crystal	space group	case	method	remark	result
4H-SiC	P63mc	Ga on Si's site next to vanadium (V, which isn't a vacancy) on Si's site, on the hexagonal site of Si and the quasi-cubic site of Si, net spin 1 μB at charge -1 and 2 μB at charge -2	DD-r2SCAN	the pair isn't bound at some charges; such values missed their lab check	spectral width of the emission at T = 0 K (h⁺ capture, initial q = -2) 0.43 eV
alpha-Al2O3	R-3c	La on Al's site next to interstitial O, charge -1, spin 1/2, about C1 symmetry, nucleus: Al with 6 O at 1.82 to 2.18 Å, 1.85 Å from the atom with the most spin	DD-PBE0 on HSE06 geometries	this charge is never the stable one	²⁷Al nuclear quadrupole coupling constant (NQCC) 7.49 MHz; net unpaired spin inside the atomic Voronoi polyhedron -0.007 electrons
reaction IrCp(CO)2* → Ir(CO)2* + (Cp)* on Ir(111) precovered with 5.6 NH per nm²	-	1.61 nm² cell	r2SCAN+rVV10//rev-vdW-DF2	the same calculation in rev-vdW-DF2 missed its lab check on clean surfaces' barriers; the layer has a lower arrangement that the search missed; the barrier may be too high, as the path starts above the reactants' lowest state; counts from the reactant's rearranged layer; the top may be too high, as its layer is in a higher form than the reactant's; the search may have missed a lower arrangement of the layer; no saddle was found on the path	barrier along the proposed path, relative to the gas-phase reactant 0.00 eV
NH3 on Ru(10-15) with 2.4 Me-amd nm⁻² preadsorbed	-	1.69 nm² cell, Me-amd: N,N'-dimethylacetamidinate	RPBE//rev-vdW-DF2	the same calculation in rev-vdW-DF2 missed its lab check on clean surfaces	E_ad (negative = bound) -0.17 eV
second transition state in the aqueous cleavage of the Ge-O bond of Ge(GeH3)(OH)2-OGeH3 (a cluster model of germanium's native oxide) by H2O2 (keeping its O-O bond)	-	3 further explicit waters, etchant at 1 mol/L, associative path; at this point: H transfer	ωB97M-V/SMD//B3LYP-D4	-	WBI(Ge–O_leaving) 0.59; IAO partial charge of the central Ge 1.32 e; q_IAO(leaving O) -0.83 e
cubic wolfram (W)	Im-3m	Ar_i diffusion	PBEsol + harmonic transition-state theory on rescaled r2SCAN geometries and vibrations	not checked against measurements; the small cell strains the interstitial, raising its energy; the small cell strains the saddle, raising its energy; most of the impurity would be trapped at vacancies, so a measured diffusivity would be lower	base-10 logarithm of the diffusivity D (m²/s) at 100 °C -10.8; base-10 logarithm of the diffusivity D (m²/s) at 400 °C -9.2; base-10 logarithm of the diffusivity D (m²/s) at 800 °C -8.4; effective activation energy of diffusivity, −k_B d(ln D)/d(1/T), at 400 °C 0.27 eV; log10 of the diffusion pre-exponential factor D_0 (m²/s) at 400 °C -7.1
monoclinic zirconium(IV) oxide	P21/c	F_i-Cl_O, charge +1, spin 1/2, on the O site with 3 Zr at a mean 2.09 Å, about C1 symmetry	PBEsol on HSE06 geometries	this charge is never the stable one	net spin magnetization summed over all Cl sites 0.27 electrons; net spin magnetization summed over all F sites 0.01 electrons; net spin magnetization summed over all O sites 0.73 electrons; net spin magnetization summed over all Zr sites -0.01 electrons
the third intermediate in the aqueous cleavage of the Si-N bond of Si(NH2)2(OH)-NHSiH3 (a cluster model of silicon nitride) by water	-	2 further explicit waters, in pure water, associative path; at this point: adduct	B3LYP-D4/C-PCM	-	Si–N(leaving group) distance 2.039 Å